With DFT-PBEsol, we obtain for the band of the twist of NH2 bonded to two Si (mixed with the Mo-N stretch of N bonded to Mo and Si; one mode per cell) at the reacting site before the step N-MoF5* + N2H4 → N-MoF4(NHNH2)* + HF (earlier: MoF6 binds at N-H and loses F as HF; one surface proton had also moved) on β-Si3N4(0001) with 6.0 NH2 and 6.0 NH per nm² (1.5 nm² cell) (remark: not checked against measurements; rough, from few k-points) a per-cell infrared absorption intensity summed over x and y in the surface plane of 160 km/mol.